Simulation summary

Formula & Case & Theory & Remark & Result \\
\hline
interstitial Zn in amorphous La$_{2}$Si$_{2}$O$_{7}$ & charge 0, mean over cells' lowest sites & DFT (r2SCAN) & not checked against measurements; a learned potential made the glass & solution energy (against bulk Zn) 1.67 eV; solution energy (against a free Zn atom) 0.20 eV \\
amorphous indium gallium oxide with an atomic In:Ga ratio of 1:2 & O atom (bonded to 2 In and 1 Ga; 3.81 Å from the defect) at an O vacancy holding one H (charge -1; as H on metal; the missing O was bonded to 2 Ga; nearest metals Ga at 1.4 Å, Ga at 1.7 Å, Ga at 2.6 Å, In at 2.9 Å and In at 3.5 Å) & DFT (r2SCAN) & such values missed their lab check; a learned potential made the glass; metals trap two of the electrons, and in HSE06 such forms are almost never as stable as charge +1 & quadrupole coupling C_Q of ¹⁷O 5.27 MHz; field-gradient asymmetry η 0.06 \\